{"formula": "YAl3N4", "sg": "Cm", "xc": "r2SCAN meta-GGA", "DOS effective mass m_d* of the conduction band [m_0]": 0.29, "conduction-band effective DOS at 300 K [cm⁻³]": 3.9e+18, "energy difference between the first and second conduction bands [eV]": 1.30, "hole mass [m_0]": 3.0, "hole density-of-states effective mass [m_0]": 6.2, "effective density of states in the valence band at 300 K [cm⁻³]": 3.9e+20}
{"formula": "trigonal Br6MoNaTl", "sg": "P-31c", "xc": "r2SCAN+U+rVV10", "DOS effective mass m_d* of the conduction band [m_0]": 16, "conduction-band effective DOS at 300 K [cm⁻³]": 1.6e+21, "energy offset of the next same-spin conduction band [eV]": 2.04, "hole mass [m_0]": 3.3, "hole density-of-states effective mass [m_0]": 8.4, "effective density of states in the valence band at 300 K [cm⁻³]": 6.2e+20}
{"formula": "GdHoAg2O4", "sg": "P-3m1", "xc": "r2SCAN meta-GGA", "DOS effective mass m_d* of the conduction band [m_0]": 0.66, "conduction-band effective DOS at 300 K [cm⁻³]": 1.3e+19, "energy offset of the next same-spin conduction band [eV]": 0.70, "hole mass [m_0]": 2.8, "hole density-of-states effective mass [m_0]": 13, "effective density of states in the valence band at 300 K [cm⁻³]": 1.1e+21}
{"formula": "Na3Gd(CO3)3", "sg": "Ama2", "xc": "r2SCAN meta-GGA", "DOS effective mass m_d* of the conduction band [m_0]": 38, "conduction-band effective DOS at 300 K [cm⁻³]": 5.9e+21, "energy offset of the next same-spin conduction band [eV]": 0.00, "energy offset to the CBM of the other spin channel [eV]": 1.09, "hole mass [m_0]": 3.3, "hole density-of-states effective mass [m_0]": 2.3}
{"formula": "tetragonal Cm2GeMoO8", "sg": "I-4", "xc": "r2SCAN meta-GGA", "DOS effective mass m_d* of the conduction band [m_0]": 5.6, "conduction-band effective DOS at 300 K [cm⁻³]": 3.3e+20, "energy offset of the next same-spin conduction band [eV]": 0.05, "energy offset to the CBM of the other spin channel [eV]": 0.03, "hole mass [m_0]": 9.7, "hole density-of-states effective mass [m_0]": 16}
{"formula": "HgMnSe2", "sg": "P3m1", "xc": "r2SCAN+rVV10", "DOS effective mass m_d* of the conduction band [m_0]": 3.2, "conduction-band effective DOS at 300 K [cm⁻³]": 1.4e+20, "energy offset of the next same-spin conduction band [eV]": 0.46, "hole mass [m_0]": 0.94, "hole density-of-states effective mass [m_0]": 2.1, "effective density of states in the valence band at 300 K [cm⁻³]": 7.7e+19}
{"formula": "rhombohedral Br6In2Pb", "sg": "R3", "xc": "r2SCAN+rVV10", "DOS effective mass m_d* of the conduction band [m_0]": 0.87, "conduction-band effective DOS at 300 K [cm⁻³]": 2.1e+19, "energy difference between the first and second conduction bands [eV]": 1.45, "hole mass [m_0]": 2.3, "hole density-of-states effective mass [m_0]": 5.2, "effective density of states in the valence band at 300 K [cm⁻³]": 3e+20}
{"formula": "triclinic C14H12N2O4SZn", "sg": "P-1", "xc": "r2SCAN+rVV10", "DOS effective mass m_d* of the conduction band [m_0]": 4.8, "conduction-band effective DOS at 300 K [cm⁻³]": 2.6e+20, "energy difference between the first and second conduction bands [eV]": 0.11, "hole mass [m_0]": 10, "hole density-of-states effective mass [m_0]": 8.6, "effective density of states in the valence band at 300 K [cm⁻³]": 6.3e+20}